Crystal & Space group & Functional & Mean density of states in a window of roughly ±0.4 eV centred on E$_F$ [states/eV per atom] \\
\hline
Ta$_3$Au$_2$ & I4/mmm, No. 139 & DFT (r2SCAN) & 0.558 \\